First-principles data

With HSE06 on r2SCAN geometries, we obtain for an O atom (bonded to 1 In and 3 Zn; 3.03 Å from the defect) at an O vacancy holding two H (charge +2; as one H on metal and a hydroxyl; the missing O was bonded to 4 Zn; nearest metals Zn at 1.9 Å, Zn at 1.9 Å, Zn at 2.0 Å, Zn at 2.0 Å and Ga at 3.6 Å) in amorphous mixed oxide of indium, gallium and zinc in the atomic proportions 5:1:6 (remark: such values missed their lab check; a learned potential made the glass) an oxygen-17 quadrupolar coupling C_Q of 1.90 MHz.
With r2SCAN meta-GGA, we obtain for an O atom (bonded to 2 In and 1 Ga at 1.89 to 2.11 Å) in amorphous indium-gallium oxide (3:1 In:Ga) (defect-free, quenched sample 8) (remark: such values missed their lab check; a learned potential made the glass) an oxygen-17 quadrupolar coupling C_Q of 4.24 MHz and an electric-field-gradient (EFG) asymmetry η of 0.06.
Calculations on an O atom (bonded to 2 Ga and 1 Zn; 3.33 Å from the defect) at an O vacancy (charge +2; the missing O was bonded to 1 In, 1 Ga and 1 Zn; nearest metals Ga at 2.2 Å, In at 2.5 Å, Zn at 2.6 Å, In at 3.1 Å and Ga at 3.5 Å) in amorphous In-Ga-Zn oxide (In:Ga:Zn = 3:2:1) with r2SCAN meta-GGA (remark: such values missed their lab check; a learned potential made the glass) yield an oxygen-17 quadrupolar coupling C_Q of 6.26 MHz and an electric-field-gradient (EFG) asymmetry η of 0.42.
Calculations on an O atom (bonded to 4 Zn; 3.52 Å from the defect) at interstitial H (charge +1; as a hydroxyl; nearest metals Zn at 2.4 Å, Zn at 2.5 Å, Zn at 2.6 Å, Zn at 2.8 Å and Zn at 2.8 Å) in amorphous gallium-zinc oxide (1:5 Ga:Zn) with r2SCAN meta-GGA (remark: such values missed their lab check; a learned potential made the glass) yield an oxygen-17 quadrupolar coupling C_Q of -0.55 MHz and an electric-field-gradient (EFG) asymmetry η of 0.79.
With r2SCAN meta-GGA, we obtain for an O atom (bonded to 1 Ga and 3 Zn at 1.88 to 2.17 Å) in amorphous gallium-zinc oxide (1:2 Ga:Zn) (defect-free, quenched sample 3) (remark: such values missed their lab check; a learned potential made the glass) an oxygen-17 quadrupolar coupling C_Q of 4.88 MHz and an electric-field-gradient (EFG) asymmetry η of 0.35.
With LAK on r2SCAN geometries, we obtain for an O atom (bonded to 4 Zn; 2.97 Å from the defect) at interstitial H (charge -1; as a hydroxyl; nearest metals Zn at 2.4 Å, Ga at 2.4 Å, Zn at 2.4 Å, Zn at 2.7 Å and Ga at 3.1 Å) in amorphous mixed oxide of indium, gallium and zinc in the atomic proportions 2:1:3 (remark: such values missed their lab check; a learned potential made the glass; it may ionize in a larger cell; metals trap two of the electrons, and in HSE06 such forms are almost never as stable as charge +1) an oxygen-17 quadrupolar coupling C_Q of 2.55 MHz.
Calculations on an O atom (bonded to 3 Ga; 3.67 Å from the defect) at an O vacancy with two H 4.2 and 7.2 Å away (charge +2; as one H on metal and a hydroxyl; the missing O was bonded to 3 Ga; the metals nearest to the vacant site are Ga at 1.9 Å, Ga at 2.2 Å, Ga at 2.3 Å, Ga at 3.0 Å and Ga at 3.0 Å) in amorphous In-Ga oxide (In:Ga = 1:5) with r2SCAN meta-GGA (remark: such values missed their lab check; a learned potential made the glass) yield an oxygen-17 quadrupolar coupling C_Q of 5.34 MHz and an electric-field-gradient (EFG) asymmetry η of 0.45.
With LAK on r2SCAN geometries, we obtain for an O atom (bonded to 3 In and 1 Zn; 3.73 Å from the defect) at an O vacancy holding one H (charge +1; as H on metal; the missing O was bonded to 2 In and 2 Zn; nearest metals Zn at 1.8 Å, Zn at 2.0 Å, In at 2.1 Å, In at 3.0 Å and In at 3.7 Å) in amorphous indium-zinc oxide (2:1 In:Zn) (remark: such values missed their lab check; a learned potential made the glass; includes a lasting rearrangement of the glass; the sign means little, as η is near 1) an oxygen-17 quadrupolar coupling C_Q of 2.52 MHz.
Calculations on an O atom (bonded to 1 In and 2 Ga; 3.91 Å from the defect) at interstitial H (charge -1; as a hydroxyl; nearest metals Ga at 2.4 Å, Zn at 2.4 Å, In at 2.5 Å, In at 2.8 Å and Ga at 3.3 Å) in amorphous InGaZnO4 cooled from the melt at 3 K/ps with HSE06 on r2SCAN geometries (remark: such values missed their lab check; a learned potential made the glass; it may ionize in a larger cell; metals trap two of the electrons, and in HSE06 such forms are almost never as stable as charge +1; includes a lasting rearrangement of the glass; the sign means little, as η is near 1) yield an oxygen-17 quadrupolar coupling C_Q of -4.30 MHz.
Calculations on an O atom (bonded to 4 Zn; 3.36 Å from the defect) at an O vacancy (charge 0; the missing O was bonded to 4 Zn; nearest metals Zn at 1.7 Å, Zn at 1.8 Å, Zn at 1.9 Å, Zn at 2.1 Å and Zn at 3.2 Å) in amorphous indium-zinc oxide (1:5 In:Zn) with HSE06 on r2SCAN geometries (remark: such values missed their lab check; a learned potential made the glass; it may ionize in a larger cell) yield an oxygen-17 quadrupolar coupling C_Q of 3.06 MHz.
With HSE06 on r2SCAN geometries, we obtain for an O atom (bonded to 2 Ga and 1 Zn; 3.64 Å from the defect) (the lower in coupling of 2 such) at interstitial H (charge -1; as H on metal; nearest metals Zn at 1.6 Å, Ga at 1.9 Å, Ga at 2.9 Å, Ga at 2.9 Å and Ga at 3.0 Å) in amorphous Ga-Zn oxide (Ga:Zn = 2:1) (remark: such values missed their lab check; a learned potential made the glass; usually not the lowest form at this charge) an oxygen-17 quadrupolar coupling C_Q of 4.03 MHz.
Calculations on an O atom (bonded to 3 In and 1 Zn at 2.08 to 2.35 Å) in amorphous indium-zinc oxide (1:3 In:Zn) (defect-free, quenched sample 5) with r2SCAN meta-GGA (remark: such values missed their lab check; a learned potential made the glass) yield an oxygen-17 quadrupolar coupling C_Q of 2.10 MHz and an electric-field-gradient (EFG) asymmetry η of 0.75.
Calculations on an O atom (bonded to 3 In and 1 Zn at 2.03 to 2.32 Å) in amorphous indium-zinc oxide (5:1 In:Zn) (defect-free, quenched sample 4) with HSE06 on r2SCAN geometries (remark: such values missed their lab check; a learned potential made the glass) yield an oxygen-17 quadrupolar coupling C_Q of 4.74 MHz.
With r2SCAN meta-GGA, we obtain for an O atom (bonded to 1 Ga and 3 Zn; 2.54 Å from the defect) at interstitial H (charge -1; as H on metal; nearest metals Zn at 1.6 Å, Ga at 1.8 Å, Zn at 2.4 Å, Ga at 3.0 Å and Zn at 3.1 Å) in amorphous gallium-zinc oxide (1:1 Ga:Zn) (remark: such values missed their lab check; a learned potential made the glass; usually not the lowest form at this charge) an oxygen-17 quadrupolar coupling C_Q of -2.21 MHz and an electric-field-gradient (EFG) asymmetry η of 0.79.
With LAK on r2SCAN geometries, we obtain for an O atom (bonded to 3 Ga; 3.28 Å from the defect) at interstitial H (charge -1; as a hydroxyl; nearest metals Ga at 2.3 Å, Ga at 2.5 Å, In at 2.6 Å, Ga at 2.6 Å and In at 2.9 Å) in amorphous indium-gallium oxide (1:1 In:Ga) (remark: such values missed their lab check; a learned potential made the glass; metals trap two of the electrons, and in HSE06 such forms are almost never as stable as charge +1; includes a lasting rearrangement of the glass) an oxygen-17 quadrupolar coupling C_Q of 5.07 MHz.
Calculations on an O atom (bonded to 1 In and 2 Ga at 1.85 to 2.18 Å) in amorphous In-Ga-Zn oxide (In:Ga:Zn = 1:4:1) (defect-free, quenched sample 3) with r2SCAN meta-GGA (remark: such values missed their lab check; a learned potential made the glass) yield an oxygen-17 quadrupolar coupling C_Q of 6.34 MHz and an electric-field-gradient (EFG) asymmetry η of 0.09.
With r2SCAN meta-GGA, we obtain for an O atom (bonded to 1 In and 3 Zn; 3.28 Å from the defect) at an O vacancy (charge 0; the missing O was bonded to 1 In, 1 Ga and 1 Zn; nearest metals Ga at 1.7 Å, Zn at 1.8 Å, Zn at 2.6 Å, In at 2.9 Å and Ga at 3.7 Å) in amorphous In-Ga-Zn oxide (In:Ga:Zn = 2:1:2) (remark: such values missed their lab check; a learned potential made the glass) an oxygen-17 quadrupolar coupling C_Q of -2.79 MHz and an electric-field-gradient (EFG) asymmetry η of 0.39.
With LAK on r2SCAN geometries, we obtain for an O atom (bonded to 3 Ga; 2.72 Å from the defect) at an O vacancy holding one H (charge +1; as H on metal; the missing O was bonded to 3 Ga; nearest metals Ga at 1.6 Å, Ga at 1.9 Å, Ga at 3.0 Å, Ga at 3.2 Å and Ga at 3.6 Å) in amorphous gallium-zinc oxide (5:1 Ga:Zn) (remark: such values missed their lab check; a learned potential made the glass; includes a lasting rearrangement of the glass) an oxygen-17 quadrupolar coupling C_Q of 6.38 MHz.
With r2SCAN meta-GGA, we obtain for an O atom (of a hydroxyl; neighbours In at 2.09 Å (which has 4 O), In at 2.35 Å (7 O), In at 2.53 Å (6 O); H at 0.974 Å; 0.97 Å from the defect) at interstitial H (charge -1; as a hydroxyl; nearest metals Ga at 2.3 Å, In at 2.4 Å, In at 2.5 Å, In at 2.7 Å and In at 2.8 Å) in amorphous indium-gallium oxide (2:1 In:Ga) (remark: such values missed their lab check; a learned potential made the glass; it may ionize in a larger cell; metals trap two of the electrons, and in HSE06 such forms are almost never as stable as charge +1; the sign means little, as η is near 1) an oxygen-17 quadrupolar coupling C_Q of -3.55 MHz and an electric-field-gradient (EFG) asymmetry η of 0.89.
Calculations on an O atom (bonded to 2 In, 1 Ga and 1 Zn; 3.45 Å from the defect) at an O vacancy with one H 2.6 Å away (charge -1; as H on metal; the missing O was bonded to 2 In and 2 Zn; the metals nearest to the vacant site are Zn at 1.6 Å, In at 1.9 Å, In at 2.1 Å, Zn at 2.5 Å and Zn at 3.5 Å) in amorphous In-Ga-Zn oxide (In:Ga:Zn = 2:1:1) with r2SCAN meta-GGA (remark: such values missed their lab check; a learned potential made the glass; metals trap two of the electrons, and in HSE06 such forms are almost never as stable as charge +1) yield an oxygen-17 quadrupolar coupling C_Q of 1.42 MHz and an electric-field-gradient (EFG) asymmetry η of 0.88.
With LAK on r2SCAN geometries, we obtain for an O atom (bonded to 2 Ga and 1 Zn; 3.47 Å from the defect) at interstitial H (charge -1; as a hydroxyl; nearest metals Ga at 2.4 Å, Zn at 2.4 Å, In at 2.7 Å, Ga at 3.0 Å and Ga at 3.0 Å) in amorphous In-Ga-Zn oxide (In:Ga:Zn = 1:3:2) (remark: such values missed their lab check; a learned potential made the glass; metals trap two of the electrons, and in HSE06 such forms are almost never as stable as charge +1) an oxygen-17 quadrupolar coupling C_Q of 5.74 MHz.
With HSE06 on r2SCAN geometries, we obtain for an O atom (bonded to 2 In and 2 Zn at 2.00 to 2.29 Å) in amorphous indium-zinc oxide (1:1 In:Zn) (defect-free, quenched sample 6) (remark: such values missed their lab check; a learned potential made the glass) an oxygen-17 quadrupolar coupling C_Q of -3.04 MHz.
Calculations on an O atom (bonded to 1 In and 2 Ga; 3.36 Å from the defect) at an O vacancy (charge +2; the missing O was bonded to 2 In and 2 Ga; nearest metals Ga at 2.2 Å, In at 2.4 Å, In at 2.5 Å, Ga at 3.0 Å and Ga at 3.3 Å) in amorphous In-Ga-Zn oxide (In:Ga:Zn = 2:3:1) with r2SCAN meta-GGA (remark: such values missed their lab check; a learned potential made the glass) yield an oxygen-17 quadrupolar coupling C_Q of 5.52 MHz and an electric-field-gradient (EFG) asymmetry η of 0.54.
With HSE06 on r2SCAN geometries, we obtain for an O atom (bonded to 3 In and 1 Ga at 2.02 to 2.32 Å) in amorphous indium-gallium oxide (1:2 In:Ga) (defect-free, quenched sample 5) (remark: such values missed their lab check; a learned potential made the glass; the sign means little, as η is near 1) an oxygen-17 quadrupolar coupling C_Q of -2.21 MHz.